Calculated properties

## initially bare Si(100), with buckled dimers (p(2×2)), after adding 10.2 Cl per nm², one impact of a neutral 25 eV Kr atom, incident along the normal, aimed at a point 0.1 Å from the highest Si atom, on a line that passes 1.85 Å from Cl 1.0 Å above the top and 0.10 Å from Si at the top, slab at 0 K, depths below the host's highest atom, negative above it
r²SCAN molecular dynamics results
remark: one trajectory, not a mean
gain in potential energy (at 665.1 fs): 8.56 eV
gain in potential energy (at 749.1 fs): 7.44 eV

## gaseous ZnEt(iBu), name: ethyl(isobutyl)zinc
G0W0@ωB97X-D3(BJ)//ωB97X-D3(BJ) results
remark: not checked against measurements
binding energy of occupied level 8 (counted from the highest, with levels of like energy grouped): 13.7 eV
binding energy of occupied level 9 (counted from the highest, with levels of like energy grouped): 14.2 eV
binding energy of occupied level 10 (counted from the highest, with levels of like energy grouped): 14.6 eV
binding energy of occupied level 11 (counted from the highest, with levels of like energy grouped): 14.8 eV
binding energy of occupied level 12 (counted from the highest, with levels of like energy grouped): 15.6 eV
binding energy of occupied level 13 (counted from the highest, with levels of like energy grouped): 16.3 eV

## zircon (ZrSiO<sub>4</sub>), Y<sub>Zr</sub>-P<sub>Si</sub>, charge +1, spin 1/2, about Cs symmetry, nucleus: Y with 8 O at 2.20 to 2.50 Å, part of the defect, 2.5 Å from the atom with the most spin
PBEsol on HSE06 geometries results
remark: the isotropic part lacks core polarization
isotropic ⁸⁹Y hyperfine coupling a: 1.81 MHz
axial ⁸⁹Y hyperfine coupling b (A∥ = a + 2b): 0.03 MHz

## amorphous InGaZnO4, In atom (neighbours O at 2.12, 2.12, 2.13, 2.14 and 2.22 Å; nearest metal Zn at 3.12 Å; 5.06 Å from the defect) at an O vacancy with one H 4.1 Å away (charge 0; as H on metal; the missing O was bonded to 2 In, 1 Ga and 1 Zn; the metals nearest to the vacant site are In at 1.9 Å, In at 2.1 Å, Zn at 2.2 Å, Ga at 3.3 Å and Ga at 3.4 Å)
r2SCAN results
remark: not checked against measurements; a learned potential made the glass; it may ionize in a larger cell; this method's Ga and In couplings were 30 to 70% too small in two measured radicals; the isotropic part lacks core polarization; this form is never the stable one in HSE06
isotropic ¹¹⁵In hyperfine coupling: 118 MHz
principal ¹¹⁵In hyperfine value (smallest in size): 117 MHz
principal ¹¹⁵In hyperfine value (middle in size): 117 MHz
principal ¹¹⁵In hyperfine value (largest in size): 118 MHz

## coherently strained Al<sub>0.25</sub>Ga<sub>0.75</sub>N on GaN(0001), N atom (bonded to 1 Al at 1.92 Å and 3 Ga at 1.94 to 1.97 Å; 3.2 Å from the defect's centre; 1.0 Å into the Al0.25Ga0.75N from the interface at the Ga face (0001) of GaN) at an N vacancy (charge +1; 1.6 Å into the GaN from the interface at the Ga face (0001) of GaN) in a stack
PBEsol ΔSCF on HSE06 geometries results
remark: atoms' shifts narrowly missed their lab check; one small model of the interface; the alloy is an ordered stand-in
core-level N 1s binding-energy shift (relative to the same atom without the defect): 0.34 eV
initial-state part of the N 1s shift (relative to the same atom without the defect): 0.48 eV
final-state (screening) part of the N 1s shift (relative to the same atom without the defect): -0.14 eV

## 4H-SiC (P63mc), Cl on C's site next to Mg on Si's site, in its lowest form at each charge
DD-r²SCAN results
remark: its two charges lie on unlike sites or axes; not checked against measurements
transition level above valence band (+1/0): 2.48 eV
pressure coefficient of the transition level's height above the valence band (+1/0): 9 meV/GPa
pressure coefficient of the transition level's depth below the conduction band (+1/0): -6 meV/GPa

## hydroxylated monoclinic HfO2(001), with 7.6 bridging OH per nm², then modified (added HF: 5.7 per nm²), recoil ejection of HfF from the surface, 13.02 eV recoil of HfF as a whole along the outward surface normal, 5 Hf-O and 1 Hf-F bonds to the surface, Hf 1.93 Å below the highest atom, 1.06 nm² cell, 0 K, single trajectory, departing fragment = kicked atoms plus any ligands still attached, minus any atoms that broke away
r²SCAN molecular dynamics results
remark: may be off, as the trajectory didn't conserve energy well
force pulling the departing fragment back (at 14.8 fs): 5.66 eV/Å
force pulling the departing fragment back (at 31.3 fs): 4.89 eV/Å
force pulling the departing fragment back (at 50.8 fs): 4.60 eV/Å
force pulling the departing fragment back (at 73.3 fs): 4.56 eV/Å
force pulling the departing fragment back (at 103.3 fs): 2.11 eV/Å
force pulling the departing fragment back (at 148.3 fs): 0.40 eV/Å

## GaN(10-10) with one OH on each top Ga and one H on each top N, after adsorption of 2.0 HCl per nm², A = 0.99 nm² per surface cell
rev-vdW-DF2//r²SCAN+rVV10 results
shift of the vacuum level from the unmodified surface (against the potential deep in the slab): 0.39 eV

## reaction CuCl* + Al* → AlCl* + Cu* on Al/Cu-terminated η2-CuAl(001) (axes b < c < a)
rev-vdW-DF2 results
remark: this method puts whole depositions too far uphill
reaction energy (each species adsorbed separately): 0.32 eV

## gaseous Ho2C30H54O12 in the saturated vapor over solid Ho(O2CtBu)3, chain structure, space group P63/m, an ordered model of a disordered crystal
r²SCAN-D4//rev-vdW-DF2 results
remark: the same calculation in rev-vdW-DF2 missed its lab check on differences between like compounds; melting and decomposition are ignored; this method overstates metal-organics' vapor pressures, on average over tenfold; the volume may be wrong, to judge by measurements; a very soft mode may overstate the entropy and pressure
mole fraction (at the temperature where the vapor pressure is 1 Torr): 0.16

## am-In<sub>2</sub>O<sub>3</sub>, In atom (with a share of the trapped electrons; neighbours O at 2.15, 2.15, 2.18, 2.21 and 2.45 Å; nearest metal In at 2.86 Å; 2.67 Å from the defect) at interstitial H (charge -1; as a hydroxyl; nearest metals In at 2.4 Å, In at 2.5 Å, In at 2.7 Å, In at 2.9 Å and In at 2.9 Å)
r2SCAN results
remark: not checked against measurements; a learned potential made the glass; it may ionize in a larger cell; metals trap two of the electrons, and in HSE06 such forms are almost never as stable as charge +1; includes a lasting rearrangement of the glass; without the cell's charged background, about 0.2 eV higher per unit of positive charge; with the core hole its sign may differ
initial-state In 1s binding-energy shift (relative to its element's mean in the defect-free film): -0.02 eV
initial-state In 1s binding-energy shift (relative to the same atom without the defect): 0.18 eV

## cubic SrTiO3 (Pm-3m) with W on 12.5% of the Ti sites (2.1×10²¹ cm⁻³), periodic array of neutral dopants, at the undoped r2SCAN lattice, no spin-orbit coupling
r2SCAN results
remark: not checked against measurements
shift on doping of the lowest level into which the valence band edge splits: -0.416 eV
spectral weight of the lowest level into which the valence band edge splits: 33 %
shift on doping of the second-lowest level into which the valence band edge splits: -0.147 eV
spectral weight of the second-lowest level into which the valence band edge splits: 66 %

## β phase of the clean GaAs(001)-c(4×4) surface, neutral Se atom on As's site, lateral cell area of 1.28 nm²
RPBE//r²SCAN+rVV10 results
remark: r2SCAN+rVV10 missed its lab check; may include the trapping of the dopant's carrier; the dopant has lost some of that site's bonds
segregation energy from the eighth atomic layer to the second atomic layer (a fourfold site next to two anions) (negative if favourable): -0.10 eV
segregation energy from the eighth atomic layer to the second atomic layer (a threefold site next to one anion) (negative if favourable): -0.60 eV

## ZrSi<sub>2</sub> (#63), point defect Ar<sub>i</sub>, a further low-energy defect structure, host Si dislodged to an off-lattice position by Ar taking its site, 2 Zr and 7 Si around the Ar atom, which lies 0.66 Å from the closest ideal Si site
r2SCAN results
remark: rough, from a coarse k-mesh
relaxation volume: 27.3 Å³

## α-cristobalite SiO2(101) with 4.9 single silanols per nm², band of the Ru-C stretch of CH bonded to two C and Ru (mixed with the skeletal bend at CH bonded to two C and Ru; one mode per cell) at the reacting site after the step Ru(chd)(CO)3 → Ru(chd)(CO)2* + CO (chd = 1,3-cyclohexadiene), 1.6 nm² cell
r²SCAN+rVV10 results
remark: such values missed their lab check in r2SCAN+rVV10; the product may have lower forms; less sure, as it couples to atoms that were held
harmonic wavenumber: 438 cm-1
harmonic wavenumber with D in place of H: 404 cm-1

## unsupported 6-cation-layer slab model of the rutile (P42/mnm) SnO<sub>2</sub> (110) surface, 2×1 cell, bare, 2 Ga_Sn + 1 V_O per 43 Å² cell, dopants in the second cation layer
one-shot HSE06 on r²SCAN+rVV10 orbitals and geometries results
remark: not checked against measurements
solution energy (taking up β-Ga2O3 and giving off rutile SnO2): 0.891 eV per Ga